Formula	Case	Functional	Remark	¹⁷O C_Q [MHz]
amorphous InGaZnO4 of low density (4.75 g/cm³)	O atom (bonded to 1 Ga and 2 Zn; 2.74 Å from the defect) at an O vacancy holding one H (charge -1; as H on metal; the missing O was bonded to 1 In and 3 Zn; nearest metals Zn at 1.7 Å, In at 2.0 Å, Zn at 2.3 Å, Zn at 3.1 Å and Zn at 3.2 Å)	HSE06 on r2SCAN geometries	such values missed their lab check; a learned potential made the glass; it may ionize in a larger cell; metals trap two of the electrons, and in HSE06 such forms are almost never as stable as charge +1	5.71